First-principles data

[r2SCAN] Ti5Co7 in P-3m1, (10-10) surface, 12.4 Å film (remark: doubtful): density of states within about 0.2 eV of the Fermi energy = 1.077 states/eV per atom, spin polarization near the Fermi level = -37.03 %, largest single-site spin moment (m_max) = 1.706 Bohr magnetons